PBEsol gives Sn on the Sc site (Sn_Sc) in SrSc2O4 (strontium scandate) [Fd-3m] (site fraction 1/8) a substitution energy of 6.12 eV.
PBEsol gives Au on the Co site (Au_Co) (next to 8 Co and 4 Fe) in FeCo2Ni2 [I4mm] (site fraction 1/18) a substitution energy of 0.69 eV.
LDA gives Re on the Pt site (Re_Pt) in 1T-platinum disulphide (site fraction 1/9) (remark: doubtful: it includes the strain energy of another functional's geometry) a substitution energy of 1.63 eV.
HSE06 predicts that In substituting for Pd (11-fold site) in Pd2Ge [P31m] (1 in 18) has a substitution energy of 1.21 eV.
r²SCAN predicts that Al on the Ge site (Al_Ge) in CaAu2Ge2 [I4/mmm] (site fraction 1/10) has a substitution energy of -0.49 eV.
PBEsol gives O on the N site (O_N) in Ti4SiN2 [Cmcm] (site fraction 1/12) a substitution energy of -1.32 eV.
GAM gives Ta on the Nb site (Ta_Nb) in Sr3Nb2O7 [I4/mmm] (site fraction 1/4) a substitution energy of -0.07 eV.
r²SCAN predicts that Li substituting for Mg (next to 12 Mg) in Mg3Sc2Ru [P4/mmm] (1 in 27) has a substitution energy of -0.03 eV.
HSE06 gives In substituting for Ge (site 1 of 2) in GeSi3 [P-4m2] (1 in 12) (remark: doubtful: the cell isn't fully relaxed) a substitution energy of 1.47 eV.
PET-OMat-S+D3(BJ) (machine-learned potential) gives Sb on the Ti site (Sb_Ti) (site 1 of 2) in Cu2Ti3O8 [C2/m] (site fraction 1/6) (remark: not the ground state) a substitution energy of 4.69 eV.
rMS-RPBEl predicts that Cu on the Ni site (Cu_Ni) in B20 nickel monosilicide [P213] (site fraction 1/16) (remark: doubtful: it includes the strain energy of another functional's geometry) has a substitution energy of 1.59 eV.
MS-PBEl gives Lu substituting for Pt (site 1 of 3) in PtS [P42/m] (1 in 16) (remark: doubtful: it includes the strain energy of another functional's geometry) a substitution energy of -2.59 eV.